Computed values

formula	case	method	remark	reaction energy (electronic) [eV]	reaction Gibbs energy at 200 °C with all gaseous species at partial pressures of 1 bar [eV]	reaction Gibbs energy at 300 °C with all gaseous species at partial pressures of 1 bar [eV]	reaction Gibbs energy at 400 °C with all gaseous species at partial pressures of 1 bar [eV]
reaction Ru(EtCp)2(g) + 4 chd(g) → Ru(s) + 19/3 C6H6(g) + 6 H2(g)	chd: 1,3-cyclohexadiene	r²SCAN+rVV10//rev-vdW-DF2	this method missed its lab check, putting depositions too far uphill	0.60	-4.88	-5.76	-6.66